1. VS2, two-dimensional crystal, uniaxially strained by -1.5% along a shortest lattice vector: PET-OMat-S (machine-learned potential) E_strain 1.922 meV per atom, σ_2D (uniaxial, tensile positive) -1.441 N/m
2. PtCd2 (No. 225), constrained to the PtGa2 lattice: DFT-PBE D(E) averaged from about 0.2 eV below to about 0.2 eV above E_F 0.326 states/eV per atom, average Fermi velocity 10.39 10⁵ m/s, arithmetic mean of the Voigt and Reuss shear moduli 3.74 GPa, Young's modulus (Voigt–Reuss–Hill average) 11.17 GPa, elastic stiffness coefficient c11 242.2 GPa, elastic stiffness coefficient c12 212.7 GPa
3. LuSc3Mn4Si4 (No. 6): DFT-PBE total magnetic moment per atom 0.01 μB per atom
4. MgZnAsI (No. 156): DFT (LDA) (remark: without LO-TO splitting) highest optical phonon frequency at Γ 357 cm^-1
5. Hf2VCN2 (No. 71), under biaxial strain of -1.2% in the (001) plane: DFT-PBE (remark: doubtful) lattice constant a 3.154 Å, b lattice parameter 4.337 Å, unit-cell edge length c 9.583 Å, density ρ 11.35 g/cm³, mean NN distance 2.169 Å, smallest first-neighbour distance of nitrogen 2.169 Å
6. KLaSn2O6 (No. 123), +3% strain along [001], no Poisson relaxation: DFT-PBEsol electron effective mass m* 0.19 m0
7. FeIr (No. 166), +3% biaxial strain parallel to (0001), zero out-of-plane strain: DFT-PBE theoretical band gap 0.00 eV
8. ordered ZrS1.5Se0.5 (No. 156): DFT (LDA) directionally averaged hole effective mass (harmonic mean) 0.286 m0
9. Zr5CN4 (C2/m), +1% biaxial strain in the (100) plane: DFT-r2SCAN D(E) averaged from about 0.2 eV below to about 0.2 eV above E_F 0.289 states/eV per atom, E_strain 3.681 meV per atom, mean in-plane stress σ_∥ (positive = tensile) 5.013 GPa
10. ordered Sn0.5Ge2.5N4 (No. 166): DFT-PBEsol (remark: doubtful) directionally averaged hole effective mass (harmonic mean) 0.806 m0
11. In2GeSiO7 (No. 8): DFT-PBEsol lattice constant a 6.590 Å, b lattice parameter 8.767 Å, unit-cell edge length c 4.846 Å, density ρ 5.365 g/cm³, mean NN distance 1.762 Å, β (conventional cell) 102.0 deg
12. Si4C3Ge (No. 186): DFT-PBEsol (remark: doubtful: it includes the strain energy of another functional's geometry) enthalpy of formation 0.06 eV/atom
13. hexagonal close-packed Al, under biaxial strain of -0.5% in the (0001) plane: DFT-r2SCAN (remark: without LO-TO splitting) highest optical phonon frequency at Γ 336 cm^-1
14. TiSi5C5Sn (No. 6): DFT-PBEsol V/N 13.5 Å^3/atom
15. Sb2SeTe2, two-dimensional crystal, isotropic in-plane strain of +3%: PW91 theoretical smallest valence-to-conduction band gap at the same k-point 0.833 eV
16. HgBe3S2Te2 (No. 156): PET-OMat-S (machine-learned potential) wavenumber of the lowest-lying optical phonon at the Brillouin zone centre (negative if imaginary) 22.48 cm^-1